Simulation summary

- Sc5AsSe5 (C2/m): r²SCAN interband contribution to ε2 at 3 eV 7.9, interband contribution to ε2 at 5 eV 8.1